First-principles data

HfVZn2 (No. 160) was studied in DFT (r2SCAN), where its density equals 9.57 g/cm³, its energy above competing phases equals -1 meV/atom, its cohesive energy equals 3.71 eV/atom and its states at Fermi level equals 0.48 per eV per atom.
Within DFT (r2SCAN), BeO6Sc2Si (No. 14) is found to have a density of 4.32 g/cm³, an energy above competing phases of 202 meV/atom and a cohesive energy of 6.61 eV/atom.
Within hybrid DFT (HSE06), Ag26O34W7 (No. 3) is found to have a formation energy of -0.91 eV per atom.
AlLa3PdS7 (No. 173) was studied in DFT (r2SCAN), where its net magnetic moment equals 0.00 μB per atom.
The (0001) face of CdGe3Li2 (No. 156) was studied in DFT (r2SCAN), where its surface energy equals 0.55 J/m².
SeTe2 (No. 186) was studied in a photovoltaic cell's simulation (drift-diffusion, with HSE06's gap and AMSET on r²SCAN's bands), where its cell efficiency under the laser at 520 nm equals 2.6 %, its fill factor under the laser at 520 nm equals 46 %, its short-circuit current per watt under the laser at 520 nm equals 419 mA/W and its open-circuit voltage under the laser at 520 nm equals 0.14 V.
Within DFT (r2SCAN), Ag2NbO6Sb (No. 146) is found to have a density of 6.39 g/cm³ and a cohesive energy of 4.74 eV/atom.
Within DFT (r2SCAN), K3Mn4O17Ta3 (No. 156) is found to have a density of 6.36 g/cm³, an energy above competing phases of 32 meV/atom and a cohesive energy of 5.73 eV/atom.
FeO5ScTa (No. 129) was studied in r²SCAN+U, where its volume equals 16.0 Å³ per atom.
V6ZnSn (Pmm2) was studied in DFT (r2SCAN) (remark: the magnetic order is undecided), where its largest atomic moment equals 1.66 μB, its magnetisation equals 0.00 T and its size of the spin polarisation at Fermi level equals 0.00 %.
TbRuO4 (P21/c) was studied in DFT (r2SCAN) (remark: 4f moments left out), where its net magnetic moment equals 0.00 μB per atom.
The (11-1) face of m-HfO2 was studied in DFT (r2SCAN), where its surface energy equals 1.26 J/m².
Within DFT (r2SCAN), pyrite-type NiP2 is found to have a shear modulus of 120 GPa and a Young's modulus of 287 GPa.
Within r²SCAN+U+rVV10, Fe2MnO4 (No. 156) is found to have a density of 4.76 g/cm³ and an energy above competing phases of 108 meV/atom. Experiment gives Fe2MnO4 (spinel, Fd-3m) a density of 5 g/cm³ (X-ray density).
The (01-12) face of C5HfW4 (No. 166) was studied in DFT (r2SCAN), where its work function equals 4.23 eV.
Within r²SCAN+U+rVV10, Fe3O6Sb (No. 147) is found to have a formation energy of -1.43 eV per atom.
AlFe3HfNb (No. 160) was studied in DFT (r2SCAN), where its bulk modulus equals 157 GPa.
Within DFT (r2SCAN), Cu4MoO5 (I-4) is found to have a volume of 13.6 Å³ per atom.
Within DFT (r2SCAN), the (013) face of Co2Rh (No. 62) is found to have a work function of 4.84 eV.
F7SiY (No. 59) was studied in hybrid DFT (HSE06), where its calculated least direct gap equals 9.07 eV.
B2Fe3LiMg2O10 (No. 55) was studied in r²SCAN+U, where its largest atomic moment equals 3.98 μB, its magnetisation equals 0.00 T and its lead of parallel spins over the best other order equals -124 meV per magnetic atom.
Within DFT (r2SCAN), Mg2BeO3 (Pnma) is found to have a net magnetic moment of 0.00 μB per atom.
Within r²SCAN+U, rhombohedral BiFeO3 (R3c) is found to have a shear modulus of 45 GPa and a Young's modulus of 119 GPa.
Within DFT (r2SCAN), the (11-26) face of Li2NbO6Ru (No. 146) (remark: may be polar) is found to have a surface energy of 1.31 J/m².
Ga2KSbSe2 (No. 115) was studied in r²SCAN+rVV10, where its formation energy equals -0.72 eV per atom.
As3GaNi3 (No. 11) was studied in r²SCAN+rVV10, where its volume equals 14.7 Å³ per atom.
The (0001) face of AlInTe2 (No. 160) was studied in r²SCAN+rVV10, where its surface energy equals 0.13 J/m².
Within DFT (r2SCAN), Fe3IrO6 (No. 206) is found to have a gain of a non-collinear order over the lowest collinear one of 18.4 meV per magnetic atom, a gain of a non-collinear order with the crystal held of 21.7 meV per magnetic atom, a gain of a non-coplanar order over the lowest flat or collinear one of 3.7 meV per magnetic atom, a gain of the lowest order found, collinear or not, over the try's own of 18.4 meV per magnetic atom, an angle between the nearest spins that lie on no one line of 120 ° and a net moment per magnetic atom with spins free to turn of 0.00 μB.
Within r²SCAN+U, F9Fe2Sc (No. 164) is found to have a density of 3.02 g/cm³ and an energy above competing phases of 12 meV/atom.
BCsFO4P (No. 143) was studied in HSEsol, where its volume equals 15.3 Å³ per atom.
Within r²SCAN+rVV10, FeLa2S4 (No. 13) is found to have a calculated least direct gap of 0.41 eV.
BMn2Tc (No. 82) (double counting: fixed, bands: pbesol, kelvin: 600) was studied in PBEsol+DMFT at 600 K with a fixed double counting, paramagnetic, where its paramagnet's gap by DMFT equals 0.0 eV, its mass enhancement by DMFT equals 2.21, its electronic heat capacity coefficient γ by DMFT, per formula unit equals 23.1 mJ/(mol K²), its paramagnet's largest lasting local moment along one axis by DMFT equals 1.21 μB and its largest instantaneous local moment along one axis by DMFT equals 2.38 μB.